Computed values

rhombohedral CrGeSe$_3$ in R$\bar{3}$, no. 148 | r2SCAN+rVV10 | square root of the per-axis mean-square displacement (MSD) of Cr at 0 K 0.043 Å | square root of the per-axis mean-square displacement (MSD) of Ge at 0 K 0.041 Å | square root of the per-axis mean-square displacement (MSD) of Se at 0 K 0.042 Å
orthorhombic SrCaTi$_2$O$_6$ in Pmc2$_1$, no. 26 | HSE06 | optical dielectric constant 4.92 | real part of the refractive index 2.22 | birefringence Δn 0.032 | sub-gap reflectivity R 0.143 | electronic polarizability 15.7 Å³ per formula unit
α-LiAlSiO$_4$ in R3, no. 146 | r2SCAN | Fröhlich α (electrons) 1.84 | electron polaron stabilization energy 176 meV | electron polaron mass 0.71 m_e | Fröhlich coupling constant α for holes 6.00 | mean longitudinal optical phonon energy 93 meV
LuYO2(O2) in Cm, electrons | HSE06 with spin–orbit coupling | thermoelectric power (TEP) at 900 K with doping of 1e+18 per cubic centimetre -825 μV K⁻¹ | thermoelectric power (TEP) at 900 K with doping of 1e+19 per cubic centimetre -626 μV K⁻¹ | thermoelectric power (TEP) at 900 K with doping of 1e+20 per cubic centimetre -428 μV K⁻¹ | thermoelectric power (TEP) at 900 K with doping of 1e+21 per cubic centimetre -232 μV K⁻¹